First-principles data

## GdAlO3 perovskite in Pnma, neutral Al vacancy
r²SCAN results
change of the net moment by a vacancy: 1 μB

## MgIrO4 in Cmmm, neutral O vacancy
r²SCAN results
change of the net moment by a vacancy: 2 μB

## PdInSb in P42/mmc, neutral Sb vacancy
r²SCAN results
change of the net moment by a vacancy: 0.00 μB

## LaBO3 in Pnma, neutral O vacancy
r²SCAN results
change of the net moment by a vacancy: 0.00 μB

## BaAg2Te2 in Pnma, neutral Te vacancy
r2SCAN+rVV10 results
change of the net moment by a vacancy: 0.00 μB

## SrCd2P2 in P-3m1, neutral Cd vacancy
r²SCAN results
change of the net moment by a vacancy: 0.00 μB

## bowieite (Rh2S3), neutral Rh vacancy
r²SCAN results
change of the net moment by a vacancy: 0.00 μB

## MgPt2Ga2 in P-3m1, neutral Ga vacancy
r²SCAN results
change of the net moment by a vacancy: 0.00 μB

## Sr3Au2 in R-3, neutral Sr vacancy
r²SCAN results
change of the net moment by a vacancy: 0.00 μB

## ordered Mg0.8Cd0.2Te in P3m1, neutral Cd vacancy
r2SCAN+rVV10 results
change of the net moment by a vacancy: 1.62 μB

## Sr2Ta5O9 in P4/mmm, neutral O vacancy
r²SCAN results
change of the net moment by a vacancy: 0.00 μB

## Cd5SeS4 in Cmc21, neutral Se vacancy
r2SCAN+rVV10 results
change of the net moment by a vacancy: 0.00 μB

## rock-salt TiN in Fm-3m, neutral N vacancy
r²SCAN results
change of the net moment by a vacancy: 0.00 μB

## KAuHg in Pnma, neutral K vacancy
r²SCAN results
change of the net moment by a vacancy: 0.00 μB

## Ta2NbC3 in P-3m1, neutral C vacancy
r²SCAN results
change of the net moment by a vacancy: 0.00 μB

## Ba3AlAs3 in Cmce, neutral Al vacancy
r²SCAN results
change of the net moment by a vacancy: 0.00 μB

## BiSe2 in C2/m, neutral Bi vacancy
r2SCAN+rVV10 results
change of the net moment by a vacancy: 0.00 μB

## Ti8Hg4CN3 in P-3m1, neutral N vacancy
r²SCAN results
change of the net moment by a vacancy: 0.00 μB

## HfNbC2 in R-3m, neutral C vacancy
r²SCAN results
change of the net moment by a vacancy: 0.00 μB

## MgNi4O6 in Cmcm, neutral O vacancy
r²SCAN results
change of the net moment by a vacancy: 4.31 μB

## CsZnP in P4/nmm, neutral Zn vacancy
r²SCAN results
change of the net moment by a vacancy: 0.00 μB

## SrCd2As2 in P-3m1, neutral Cd vacancy
r²SCAN results
change of the net moment by a vacancy: 0.00 μB

## SrCaHf7O16 in R3, neutral O vacancy
r²SCAN results
change of the net moment by a vacancy: 0.00 μB

## MgZn2S3 in Cmc21, neutral Zn vacancy
r2SCAN+rVV10 results
change of the net moment by a vacancy: 1.99 μB